Computed values

* AuAlSSe (Cc, monoclinic): r²SCAN mean distance from the Au site to its 4 nearest neighbours 2.729 Å
* Au2Ta2P3Cl3 (Amm2, orthorhombic): GGA-PBE (remark: doubtful) mean distance from the Au site to its 4 nearest neighbours 2.572 Å
* AuGaPAs (Pm, monoclinic): GGA-PBE mean distance from the Au site to its 4 nearest neighbours 2.492 Å